{"formula": "CrSI", "sg": "#131", "xc": "HSE06 hybrid DFT", "theoretical Eg [eV]": 0.92}
{"formula": "K4HCl2", "sg": "R-3m", "xc": "PET-MAD, harmonic (on a structure that the potential relaxed and DFT didn't)", "lowest Γ-point optical phonon frequency from a machine-learned potential (negative if imaginary) [cm⁻¹]": 43, "maximum phonon frequency at Γ from a machine-learned interatomic potential (no NAC) [cm⁻¹]": 593, "phonon ω_min over cell-doubling q (ML potential, < 0 if imaginary) [cm⁻¹]": 24, "most negative phonon frequency (MLIP, 0 if no imaginary modes) [cm⁻¹]": 0, "MLIP maximum phonon frequency [cm⁻¹]": 612, "average vibrational frequency calculated with a machine-learned force field [cm⁻¹]": 164}
{"formula": "SmTm", "sg": "Fd-3m", "xc": "r2SCAN meta-GGA", "remark": "4f moments left out", "net magnetization [Bohr magnetons per atom]": 0.00}
{"formula": "CsCd4As3", "sg": "P4/mmm", "xc": "r2SCAN meta-GGA", "incompressibility [GPa]": 30, "shear modulus [GPa]": 16, "Young modulus [GPa]": 41}